With r²SCAN+rVV10, we obtain for the (01-1) surface of Sn2H3CPO3Cl2 (P-1) (ending in SnH over Cl) a surface relaxation Δz of the outer H atoms (relative to the slab center, outward positive) of 0.08 Å and a surface relaxation Δz of the outer Sn atoms (relative to the slab center, outward positive) of -0.10 Å.
With DFT-r2SCAN, we obtain for the (010) face of strontium rhodium boride (Sr2Rh5B4) (Fmmm, No. 69) (terminated by half a layer of Sr2Rh, with 2 B beneath) a surface relaxation Δz of the outer Sr atoms (relative to the slab center, outward positive) of -0.16 Å and a surface relaxation Δz of the outer Rh atoms (relative to the slab center, outward positive) of -0.19 Å.
With r²SCAN+U, we obtain for the (01-12) face of BCAO (R-3, No. 148) (O-terminated, with Co beneath) a surface relaxation Δz of the outer O atoms (relative to the slab center, outward positive) of 0.00 Å.
With DFT-r2SCAN, we obtain for the (001) surface of GaAsO4 (C2221) (ending in half a plane of Ga over O) a surface relaxation Δz of the outer Ga atoms (relative to the slab center, outward positive) of -1.20 Å.
Calculations on the (100) face of manganese iron boride (MnFeB2) (P21/m, No. 11) (MnB-terminated, with FeB beneath) with DFT-r2SCAN yield a surface relaxation Δz of the outer Mn atoms (relative to the slab center, outward positive) of 0.02 Å and a surface relaxation Δz of the outer B atoms (relative to the slab center, outward positive) of -0.14 Å.
With r²SCAN+rVV10, we obtain for the (100) face of barium strontium tin oxide (BaSr2SnO) (P4/mmm, No. 123) (terminated by half a layer of BaSrO, with SrSn beneath) a surface relaxation Δz of the outer Ba atoms (relative to the slab center, outward positive) of -0.03 Å, a surface relaxation Δz of the outer Sr atoms (relative to the slab center, outward positive) of -0.36 Å and a surface relaxation Δz of the outer O atoms (relative to the slab center, outward positive) of -0.26 Å.
Calculations on the (1-10) face of strontium rhodium fluoride (SrRhF6) (P-1, No. 2) (F-terminated, with F and F beneath) with DFT-r2SCAN yield a surface relaxation Δz of the outer F atoms (relative to the slab center, outward positive) of -0.01 Å.
With DFT-r2SCAN, we obtain for the (001) face of barium metatantalate (Pmma, No. 51) (terminated by 2 O, with Ta2O2 beneath) a surface relaxation Δz of the outer O atoms (relative to the slab center, outward positive) of 0.18 Å.
With DFT-r2SCAN, we obtain for the (001) surface of Ag2RhF5 (Cmcm) (ending in AgF2 over RhF) a surface relaxation Δz of the outer Ag atoms (relative to the slab center, outward positive) of -0.25 Å.
Calculations on the (111) face of ZnSeO4·H2O (C2/c, No. 15) (H-terminated, with H, O, O and O beneath) with DFT-r2SCAN yield a surface relaxation Δz of the outer H atoms (relative to the slab center, outward positive) of -0.01 Å.
With DFT-r2SCAN, we obtain for the (100) face of L21 Co2NbAl (terminated by half a layer of Co, with NbAl beneath) a surface relaxation Δz of the outer Co atoms (relative to the slab center, outward positive) of -0.25 Å.
Calculations on the (001) face of barium copper oxide (Ba2CuO3) (Immm, No. 71) (BaO-terminated, with CuO beneath) with DFT-r2SCAN yield a surface relaxation Δz of the outer Ba atoms (relative to the slab center, outward positive) of 0.01 Å and a surface relaxation Δz of the outer O atoms (relative to the slab center, outward positive) of -0.03 Å.
Calculations on the (100) face of intermetallic PrCoGa (Pnma, No. 62) (Pr-terminated, with Co beneath) with DFT-r2SCAN yield a surface relaxation Δz of the outer Pr atoms (relative to the slab center, outward positive) of -0.15 Å.
Calculations on the (010) face of cesium thulium zinc telluride (CsTmZnTe3) (Cmcm, No. 63) (terminated by half a layer of Cs, with half a layer of Cs and 2 Te beneath) with r²SCAN+rVV10 yield a surface relaxation Δz of the outer Cs atoms (relative to the slab center, outward positive) of -0.31 Å.
With DFT-r2SCAN, we obtain for the (110) face of zirconium iridium boride (Zr2Ir6B) (Fm-3m, No. 225) (terminated by 2 Ir, with Zr2Ir2B beneath) a surface relaxation Δz of the outer Ir atoms (relative to the slab center, outward positive) of -0.23 Å.
With DFT-r2SCAN, we obtain for the (011) face of bismuth copper sulfide (BiCu3S3) (P212121, No. 19) (S-terminated, with Cu and S beneath) a surface relaxation Δz of the outer S atoms (relative to the slab center, outward positive) of 0.16 Å.
Calculations on the (010) face of Ti3SiN (Cmcm, No. 63) (Si-terminated, with 2 Ti beneath) with DFT-r2SCAN yield a surface relaxation Δz of the outer Si atoms (relative to the slab center, outward positive) of -0.10 Å.
Calculations on the (101) face of chalcopyrite CaGeN2 (terminated by half a layer of N, with Ca beneath) with DFT-r2SCAN yield a surface relaxation Δz of the outer N atoms (relative to the slab center, outward positive) of -0.04 Å.
Calculations on the (100) surface of CaSnSiO5 (C2/c) (ending in O over O and CaSnSiO) with DFT-r2SCAN yield a surface relaxation Δz of the outer O atoms (relative to the slab center, outward positive) of -0.17 Å.
With DFT-r2SCAN, we obtain for the (10-11) surface of Sc4IrCu2Al (R-3m) (ending in half a plane of Al over Sc) a surface relaxation Δz of the outer Al atoms (relative to the slab center, outward positive) of -0.22 Å.
With DFT-r2SCAN, we obtain for the (0001) face of indium molybdenum oxide (In6MoO12) (R-3, No. 148) (terminated by 3 O, with 3 O and 3 In beneath) a surface relaxation Δz of the outer O atoms (relative to the slab center, outward positive) of 0.02 Å.
Calculations on the (10-1) surface of Sc6Sb5Se (C2/m) (ending in Sc6Sb5Se over Sc6Sb5Se) with DFT-r2SCAN yield a surface relaxation Δz of the outer Sc atoms (relative to the slab center, outward positive) of -0.18 Å, a surface relaxation Δz of the outer Sb atoms (relative to the slab center, outward positive) of 0.18 Å and a surface relaxation Δz of the outer Se atoms (relative to the slab center, outward positive) of -0.06 Å.
With r²SCAN+rVV10, we obtain for the (001) face of diselenium pentoxide (P21/c, No. 14) (O-terminated, with O and Se beneath) a surface relaxation Δz of the outer O atoms (relative to the slab center, outward positive) of 0.02 Å.
Calculations on the (100) face of yttrium gallium sulfide (Y3GaS) (Cmcm, No. 63) (Y3GaS-terminated, with Y3GaS beneath) with r²SCAN+rVV10 yield a surface relaxation Δz of the outer S atoms (relative to the slab center, outward positive) of 0.12 Å, a surface relaxation Δz of the outer Y atoms (relative to the slab center, outward positive) of -0.10 Å and a surface relaxation Δz of the outer Ga atoms (relative to the slab center, outward positive) of -0.30 Å.
With DFT-r2SCAN, we obtain for the (10-1) surface of Na2Pr4O2Cl9 (P21/m) (ending in 2 Cl over Cl) a surface relaxation Δz of the outer Cl atoms (relative to the slab center, outward positive) of 0.13 Å.
With DFT-r2SCAN, we obtain for the (110) surface of Ca3SiO (Pm-3m) (ending in half a plane of Ca over CaSiO) (remark: The ionisation energy lies outside the usual range, so it may be wrong) a surface relaxation Δz of the outer Ca atoms (relative to the slab center, outward positive) of -0.44 Å.
Calculations on the (010) face of AgGaTeSe (Cc, No. 9) (AgTe-terminated, with GaSe beneath) with r²SCAN+rVV10 yield a surface relaxation Δz of the outer Te atoms (relative to the slab center, outward positive) of 0.52 Å and a surface relaxation Δz of the outer Ag atoms (relative to the slab center, outward positive) of -0.68 Å.
Calculations on the (100) face of CaSi2B2O8 (Pnma, No. 62) (O-terminated, with 2 B, 2 O and 2 O beneath) with DFT-r2SCAN yield a surface relaxation Δz of the outer O atoms (relative to the slab center, outward positive) of -0.14 Å.
With DFT-r2SCAN, we obtain for the (110) surface of ScHfCoIr (F-43m) (ending in ScHfCoIr over ScHfCoIr) a surface relaxation Δz of the outer Sc atoms (relative to the slab center, outward positive) of 0.13 Å, a surface relaxation Δz of the outer Hf atoms (relative to the slab center, outward positive) of -0.05 Å, a surface relaxation Δz of the outer Co atoms (relative to the slab center, outward positive) of -0.20 Å and a surface relaxation Δz of the outer Ir atoms (relative to the slab center, outward positive) of -0.20 Å.
With DFT-r2SCAN, we obtain for the (10-12) face of dysprosium copper silicide (DyCuSi) (P63/mmc, No. 194) (CuSi-terminated, with 2 Dy beneath) a surface relaxation Δz of the outer Cu atoms (relative to the slab center, outward positive) of -0.80 Å and a surface relaxation Δz of the outer Si atoms (relative to the slab center, outward positive) of -0.34 Å.
With DFT-r2SCAN, we obtain for the (21-30) face of wurtzite beryllia (P63mc, No. 186) (BeO-terminated, with BeO beneath) a surface relaxation Δz of the outer Be atoms (relative to the slab center, outward positive) of -0.23 Å and a surface relaxation Δz of the outer O atoms (relative to the slab center, outward positive) of -0.03 Å.
Calculations on the (110) surface of Zr3Zn3C (Fd-3m) (ending in half a plane of ZnC over 2 Zr) with DFT-r2SCAN yield a surface relaxation Δz of the outer Zn atoms (relative to the slab center, outward positive) of -0.27 Å and a surface relaxation Δz of the outer C atoms (relative to the slab center, outward positive) of -1.99 Å.